First-principles data

aqueous [Ca(HSO4)(H2O)7]⁺, square antiprismatic, singlet, ligand bound by 1 sulfuryl O, protonated at sulfuryl O; ligand, in any protonation state: sulfate by ωB97M-V/SMD//B3LYP-D4 with no outer waters => Wiberg bond order from Ca to the ligand's sulfuryl O 0.07, lowest Wiberg bond order from Ca to water 0.04, highest Wiberg bond order from Ca to water 0.06